Simulation summary

When Cu<sub>2</sub>InAlSeS<sub>3</sub> in P1 (at T = 300 K) is calculated with r2SCAN, the cubic anharmonic force as a percentage of the harmonic force at classical thermal displacements is 21, the % of heat-carrying phonon scattering from 4ph processes is 13 and the percentage of lattice thermal conductivity from wave-like tunnelling is 2.

When electrons in Cs3Ta(O2)4 in I-42m is calculated with r2SCAN + spin-orbit coupling, the maximum power factor divided by relaxation time at 300 K is 9.8 ×10¹⁰ W/(m K² s), the maximum power factor divided by relaxation time at 600 K is 20 ×10¹⁰ W/(m K² s) and the maximum power factor divided by relaxation time at 900 K is 24 ×10¹⁰ W/(m K² s).